According to r2SCAN+D4, the (001) surface of Hg9Al2Ge4F24 (P-1) has a γ_surf of 0.25 J/m².

According to HSE06+D3, WBSe3 (P-3m1) has a theoretical lowest direct bandgap of 2.25 eV, a theoretical band gap with SOC of 1.39 eV, a D_calc of 8.20 g cm⁻³ and an energy relative to competing phases of 9 meV per atom.

At the DFT-r2SCAN level, the (013) surface of Hf3CN (Fddd) shows a workfunction of 3.41 eV.

At the DFT-r2SCAN level, MgNbB4 (Immm) (spin-orbit: if heavy) shows an ω_log of 42.7 meV and a r2SCAN λ⟨ω²⟩ with spin-orbit correction where applied of 989 meV².

According to DFT-r2SCAN, TlCuCd2Sb2Se4S2 (I-4) has a ΔEf of -0.48 eV/atom.

At the DFT-r2SCAN level, La2NbRh3Be12 (P6/mmm) shows an electrical resistivity at 300 K of 28.8 uOhm cm.

At the DFT-r2SCAN level, Ba2MgTe3 (Pnma) shows a rigidity modulus of 17 GPa and a modulus of elasticity in tension of 44 GPa.

At the DFT-r2SCAN level, a (10-11)-oriented surface of Al2H3F3 (R32) shows a VBM depth below vacuum of 7.17 eV.

According to DFT-r2SCAN, MgBe3Te4 (I-42m) has a high-frequency dielectric constant ε∞ (r2SCAN) of 6.40.

At the r2SCAN+rVV10 level, Ag2HgSiSe3S (Cm) shows a theoretical lowest direct bandgap of 0.70 eV.

According to DFT-HSE06, RbNaNb2Se4 (P6_3/mmc) (carriers: electrons) has a minimum vertical separation between the two lowest conduction bands near the CBM (HSE06, up to 5 eV) of 0.00 eV and a limited electron density-of-states effective mass (HSE06) of 4.04 m_0.

According to anisotropic Eliashberg theory in PBEsol, In3S4 (Fd-3m) has a superconducting critical temperature Tc (anisotropic Migdal–Eliashberg) of 10.1 K.

At the r2SCAN+U level, Mn2Ti3GeO12 (Cmmm) shows a largest atomic magnetic moment of 2.62 Bohr magnetons, a saturation magnetization of 0.00 T and an energetic preference for ferromagnetism over the lowest-lying alternative ordering of -5 meV per magnetic atom.

At the r2SCAN+rVV10 level, K2Cd6Te7 (P42nm) shows a V/N of 36.0 A^3/atom.

According to G₀W₀@r2SCAN, Li5Te4I (I4/mmm) (start: r²SCAN) has an inelastic lifetime τ of 2 eV holes in the G0W0 approximation of 1.3 fs, an inelastic mean free path (IMFP) of 2 eV holes from G₀W₀ of 0.5 nm and a G0W0 electron inelastic scattering length at 5 eV of 5.0 nm.

According to r2SCAN+rVV10, YAgS2 (P-3m1) has a V/N of 21.2 A^3/atom.

According to r2SCAN+rVV10, HfOsAs (P31m) has a net magnetic moment μ of 0.00 Bohr magnetons per atom.

At the DFT-r2SCAN level, MgAl2 (P6_3/mmc) shows a D_calc of 2.37 g cm⁻³, an energy relative to competing phases of -2 meV per atom, a cohesive energy (E_coh) of 2.98 eV/atom and a Fermi-level density of states of 0.37 per eV per atom.

At the DFT-r2SCAN level, SrCuZn2 (Cmcm) shows a ΔEf of -0.21 eV/atom.

At the r2SCAN+rVV10 level, Ca2Y3Te4Cl2 (P-3m1) shows a spectral width of the transparent region above the lowest plasmon frequency of 0.00 eV, a width of the photon-energy range with indefinite permittivity of 0.46 eV, a metric chroma (C*) of 20, a L* of 33, a CIELAB red–green component of 15 and a CIELAB b* of -13.

At the DFT-r2SCAN level, TiN (P6_3/mmc) shows a logarithmic moment ω_log of the Eliashberg spectral function at the r2SCAN level of 38.1 meV, a defect-free London length λL with the r2SCAN functional of 66 nm, a r2SCAN superconducting coherence length in the clean limit of 165 nm, a relative spread of the superconducting gap Δk across the Fermi surface in r2SCAN of 71 % and a λ⟨ω²⟩ (r2SCAN) of 974 meV².

At the r2SCAN's bands fitted to HSE06's (with spin-orbit coupling) level, TlPb4LaSe6 (I4_1/amd) (temperature: 600, bands: hse06, carriers: holes, doping: 19) shows an energy gap Eg of the band structure used, at the HSE06+SOC level of 0.28 eV.

At the DFT-r2SCAN level, Be2SeS (P-42c) shows a ΔEf of -1.07 eV/atom.

At the DFT-PBEsol level, HfTaN (P3m1) shows a net magnetic moment μ of 0.00 Bohr magnetons per atom.

According to DFT-PBEsol, a (101)-oriented surface of Ca3YO4 (I4/mmm) has a γ_surf of 1.01 J/m².

At the DFT-r2SCAN level, KTaSb2O6 (Pa-3) shows an energy relative to competing phases of 49 meV per atom.

According to DFT-PBEsol, the (21-30) surface of TlAu3S2 (P-3m1) has a γ_surf of 0.17 J/m².

According to DFT-r2SCAN, Sr3Ti3O8 (Pmma) has a D_calc of 4.96 g cm⁻³, an energy relative to competing phases of 15 meV per atom, a cohesive energy (E_coh) of 6.31 eV/atom and a Fermi-level density of states of 0.23 per eV per atom.

At the r2SCANh level, ZnAlON (I212121) shows a theoretical lowest direct bandgap of 3.42 eV, a D_calc of 4.62 g cm⁻³ and an energy relative to competing phases of 15 meV per atom.

At the HSE06+D3 level, HgZnSeS (R3m) shows a net magnetic moment μ of 0.00 Bohr magnetons per atom.

According to DFT-PBEsol, BaPdF4 (P4/mbm) (element: F) has a mean ¹⁹F isotropic shielding of 578 ppm and a range of ¹⁹F NMR shieldings across sites of 0 ppm.

According to DFT-r2SCAN, La6YCd (P-6) has a V/N of 34.7 A^3/atom.